Formula; Symmetry; Case; Theory; Remark; ω_max(Γ) [cm⁻¹]
YPb₂BiO₆; Fm3̄m, no. 225; -; SevenNet-l3i5 (machine-learned potential); without LO-TO splitting; 730
Ca₃In; Fm3̄m, no. 225; +0.75% equibiaxial strain in (111); DFT (PBEsol); without LO-TO splitting; 186